Calculated properties

The (1 0 0) face of S2SeY2 in No. 71 (12.0 Å thin film) was studied in rev-vdW-DF2, where its ionization energy equals 5.04 eV. The (0 1 0) face of CdPb3SnTe5 in No. 8 (9.0 Å thin film) was studied in DFT (PBEsol), where its ionization energy equals 4.79 eV. The (11-20) face of S2TeZn3 in No. 156 (4.0 Å thin film) was studied in DFT (PBEsol), where its ionization energy equals 5.83 eV. The (1 0 0) face of BeTe3Zn2 in No. 44 (10.4 Å thin film) was studied in HSE12, where its ionization energy equals 5.89 eV. The (1 0 0) face of Li3NbO4 in No. 139 (6.1 Å thin film) was studied in r2SCAN+D3(BJ), where its ionization energy equals 6.26 eV. Within PBEsol+D3(BJ), the (110) surface of SrO2 in Immm (9.1 Å film) is found to have an ionization energy of 3.79 eV. Within HSE06 hybrid DFT, a (010) film of AsIrTe (~12 Å thick, outermost Te replaced by Se) is found to have an ionization energy of 5.75 eV. The (0 0 1) face of AgAsPbS3 in No. 14 (3.6 Å thin film) was studied in HSE06 hybrid DFT, where its ionization energy equals 5.68 eV. Within HISS, the (100) surface of InAl2NP2 in I-4m2 (7.5 Å film) is found to have an ionization energy of 5.45 eV. Within DFT (PBEsol), the (10-10) face of Al2Ga3InN6 in No. 157 (14.5 Å thin film) is found to have an ionization energy of 6.00 eV. Within HSE06 hybrid DFT, the (0 1 0) face of GeMg2O4 in No. 55 (18.0 Å thin film) is found to have an ionization energy of 7.55 eV. Within DFT (PBEsol), the (1 0 1) face of La2O5Te2Zr2 in No. 139 (8.1 Å thin film) is found to have an ionization energy of 3.47 eV. The (1 1 0) face of CaF6Ti in No. 225 (11.6 Å thin film) was studied in DFT (PBEsol), where its ionization energy equals 8.75 eV. Within DFT (PBEsol), V substituting for Ti in a sheet of TiS2I2 (1 in 8) is found to have an ionization energy of 5.57 eV. A sheet of InGaTe2 was studied in HSE03 (remark: doubtful), where its ionization energy equals 5.76 eV. Within DFT-LDA, the (1 1 0) face of ordered AlP0.5Sb0.5 in No. 122 (8.2 Å thin film) is found to have an ionization energy of 5.50 eV. A sheet of N2O6Pd was studied in PBEsol+SOC, where its ionization energy equals 6.96 eV. The (100) surface of RbO4Br in Pnma (14.1 Å film) was studied in PBEsol+D3(BJ), where its ionization energy equals 6.84 eV. Experimentally, CaF2 (Fm-3m) has an ionisation energy of 11.96 eV (printed as work function, counted from valence band top). Within HSE06 hybrid DFT, the (3 1 1) face of fluorite CaF2 (6.5 Å thin film) is found to have an ionization energy of 9.61 eV. Within HSE06 hybrid DFT, the (0 1 0) face of HgS2Te3Zn4 in No. 8 (4.1 Å thin film) is found to have an ionization energy of 6.14 eV. Within HSE06 hybrid DFT, the (1 1 1) face of Cl6PtTl2 in No. 225 (5.6 Å thin film) is found to have an ionization energy of 7.58 eV. A (001) film of Cl2Pb (~9 Å thick, outermost Cl replaced by Br) was studied in r2SCAN+rVV10, where its ionization energy equals 6.88 eV. Within r2SCAN meta-GGA, the (0 0 1) face of CoSSe in No. 198 (5.6 Å thin film) is found to have an ionization energy of 5.12 eV. Within HSE06 hybrid DFT, a (010) film of Ga2PAs (about 14 Å thick ({11-20} on the underlying hexagonal axes)) is found to have an ionization energy of 5.27 eV. Within rev-vdW-DF2, the (0 0 1) face of foordite (Nb2O6Sn) (11.1 Å thin film) is found to have an ionization energy of 6.94 eV. The (0 0 1) face of O3Pb2 in No. 62 (5.9 Å thin film) was studied in HSE06 hybrid DFT, where its ionization energy equals 5.90 eV. A sheet of α-Cl2Mg (4 ML) was studied in rev-vdW-DF2, where its ionization energy equals 8.18 eV. The (11-20) face of As2Ga3InN2 in No. 160 (5.4 Å thin film) was studied in HSE06 hybrid DFT, where its ionization energy equals 5.31 eV. Within DFT (PBEsol), the (11-20) surface of KAsSeO6 in P312 (7.3 Å film) is found to have an ionization energy of 7.26 eV. The (0 1 0) face of Ga2Ge2O7 in No. 14 (14.6 Å thin film) was studied in r2SCAN+D3(BJ)-ATM, where its ionization energy equals 8.06 eV. The (010) surface of In4AlN5 in Cm (5.1 Å film) was studied in r2SCAN meta-GGA, where its ionization energy equals 5.15 eV. The (10-10) face of CuMgP in No. 186 (6.8 Å thin film) was studied in sX-LDA, where its ionization energy equals 4.75 eV.